HfVH3 in Cmcm
functional: optB88-vdW
total magnetic moment per atom: 0.12 μB/atom

EuLaCo$_2$Ge$_4$ in Immm
functional: PBE+U
cell volume per atom: 19.1 A^3/atom